PBEsol on rescaled r2SCAN geometries gives cleavage along the (101̄0) plane of Si (space group P6₃/mmc, hexagonal) (lonsdaleite-type (2H) structure, cleaved between planes 2.21 Å apart) (remark: not checked against measurements) a relaxed work of separation W_sep in the 1×1 surface cell (both surfaces combined) of 2.53 J/m², a rigid decohesion energy (sum over both surfaces, no relaxation) of 2.92 J/m² and a rigid-block cohesive strength estimated at the separation of maximum traction in r2SCAN of 22.4 GPa. PBEsol on rescaled r2SCAN geometries predicts that cleavage along the (100) plane of InAs (space group F4̄3m, cubic) (cleaved with a step, in-plane cell dimensions 6.11 × 6.11 Å) (remark: not checked against measurements; may be of another magnetic state; the clean faces are a reconstruction, which may need heat to form; may depend on the slab's thickness) has a relaxed work of separation W_sep for the lowest-energy structure found with r2SCAN (both surfaces combined) of 1.40 J/m². DFT-r2SCAN predicts that cleavage fracture on a (0001) plane decorated with Ta_Ru substitutional defects in Ru (space group P6₃/mmc, hexagonal) (Ta areal density 3.95 nm⁻², i.e. 1 per 4 in-plane primitive cells, uncharged cell, interlayer spacing 2.13 Å at the cut) (remark: not checked against measurements) has an ideal work of separation to form two relaxed surfaces of 5.70 J/m². PBEsol on rescaled r2SCAN geometries predicts that cleavage fracture on a (111) plane decorated with S_Cu substitutional defects in Cu (space group Fm3̄m, cubic) (S areal density 9.04 nm⁻², i.e. 1 per 2 in-plane primitive cells, uncharged cell, interlayer spacing 2.06 Å at the cut) (remark: not checked against measurements) has an ideal work of separation to form two relaxed surfaces of 1.476 J/m². r2SCAN+rVV10 on r2SCAN geometries gives cleavage through a sheet of interstitial H in the (100) plane of Ir (space group Fm-3m) (27.08 H per nm² or 2 per primitive cell of the plane, neutral cell, cut between atomic planes 1.92 Å apart) (remark: not checked against measurements; the guests by themselves already part the crystal) an ideal work of separation to form two relaxed surfaces of 0.523 J/m². DFT-r2SCAN predicts that (100) cleavage through a layer of interstitial H in Mo (space group Im3̄m, cubic) (H areal density 2.52 nm⁻², i.e. 1 per 4 in-plane primitive cells, uncharged cell, interlayer spacing 1.58 Å at the cut) (remark: not checked against measurements; r2SCAN probably overstates the clean faces' magnetism) has an ideal work of separation to form two relaxed surfaces of 6.23 J/m². r2SCAN+rVV10 gives cleavage on the (0001) plane of MoTe2 (space group P63/mmc) (2H polytype, cut between atomic planes 3.52 Å apart, with Te outermost on both sides) (remark: not checked against measurements) a relaxed work of separation W_sep in the 1×1 surface cell (both surfaces combined) of 0.375 J/m², a rigid decohesion energy (sum over both surfaces, no relaxation) of 0.375 J/m², a maximum traction under rigid separation of 1.60 GPa and a critical opening δ_c at peak cohesive stress of 0.74 angstrom. r2SCAN+rVV10 on r2SCAN geometries gives cleavage along the (0001) plane of AlTi₂N (space group P6₃/mmc, hexagonal) (Mₙ₊₁AXₙ structure, interlayer cut at an interplanar distance of 2.24 Å, with Ti and Al terminations on the two faces) (remark: not checked against measurements; r2SCAN probably overstates the clean faces' magnetism) a relaxed work of separation W_sep in the 1×1 surface cell (both surfaces combined) of 5.07 J/m², a rigid decohesion energy (sum over both surfaces, no relaxation) of 5.08 J/m² and a rigid-block cohesive strength estimated at the separation of maximum traction in r2SCAN of 29.7 GPa. PBEsol on rescaled r2SCAN geometries predicts that cleavage along the (112̄0) plane of Bi (space group R3̄m, rhombohedral) (A7 lattice, split between adjacent planes of atoms spaced 2.27 Å apart) (remark: not checked against measurements; may depend on the slab's thickness) has a relaxed work of separation W_sep in the 1×1 surface cell (both surfaces combined) of 0.898 J/m². RPBE on rescaled r2SCAN geometries gives cleavage along the (100) plane of SnCu₃ (space group Pmmn, orthorhombic) (β-Cu3Ti-type (D0a) structure, axis choice b < c < a, separation at an interplanar gap of 1.35 Å, CuSn-terminated on one side, Cu-terminated on the opposite side) (remark: not checked against measurements) a relaxed work of separation W_sep in the 1×1 surface cell (both surfaces combined) of 1.645 J/m², a rigid decohesion energy (sum over both surfaces, no relaxation) of 1.914 J/m² and a rigid-block cohesive strength estimated at the separation of maximum traction in r2SCAN of 12.3 GPa. r2SCAN on rescaled PBEsol geometries predicts that cleavage fracture on a (0001) plane decorated with Cr_Co substitutional defects in Co (space group P6₃/mmc, hexagonal) (Cr areal density 4.78 nm⁻², i.e. 1 per 4 in-plane primitive cells, uncharged cell, interlayer spacing 1.98 Å at the cut) (remark: not checked against measurements) has an ideal work of separation to form two relaxed surfaces of 4.29 J/m². DFT-r2SCAN predicts that cleavage along the (111) plane of LiF (space group Fm3̄m, cubic) (cleaved between atomic layers 1.15 Å apart, one surface Li-terminated and the other F-terminated) (remark: not checked against measurements; a lower structure may be missing; may depend on the slab's thickness) has a relaxed work of separation W_sep in the 1×1 surface cell (both surfaces combined) of 9.49 J/m². PBEsol on rescaled r2SCAN geometries gives cleavage along the (001) plane of Al₃Zr (space group I4/mmm, tetragonal) (D0₂₃, 2.14 Å interlayer spacing across the cleavage plane, terminations of 1 Al and 2 Al per cell) (remark: not checked against measurements; may be of another magnetic state) a relaxed work of separation W_sep in the 1×1 surface cell (both surfaces combined) of 3.50 J/m², a rigid decohesion energy (sum over both surfaces, no relaxation) of 3.56 J/m² and a rigid-block cohesive strength estimated at the separation of maximum traction in r2SCAN of 21.1 GPa. r2SCAN+rVV10 on r2SCAN geometries gives cleavage fracture on a (111) plane decorated with Y_Rh substitutional defects in Rh (space group Fm3̄m, cubic) (Y areal density 4.0 nm⁻², i.e. 1 per 4 in-plane primitive cells, uncharged cell, interlayer spacing 2.19 Å at the cut) (remark: not checked against measurements; r2SCAN probably overstates the clean faces' magnetism) an ideal work of separation to form two relaxed surfaces of 4.38 J/m².